rev-vdW-DF2 run on CH2CH(CH)O/Rh(211) (remark: this method missed its lab check) finished: ΔE_form with CH4, H2O and H2 gases as the energy reference = 2.91 eV